Computed values

We ran r2SCAN+rVV10 on Pnma K2SO4(001) on P21/m ZrSe3(001) and found that its work of separation is 0.233 J/m2, its shortest nearest-neighbour distance across the interface is 3.26 angstrom and its potential step due to the interface dipole is -0.391 eV.
When Fm-3m Ir(111) on R-3m Bi2GeTe4(0001) is calculated with r2SCAN+rVV10 with HSE06 band edges (remark: this method failed a lab check: a barrier's change between two metals on one substrate), the Schottky barrier to the valence band is 0.622 eV.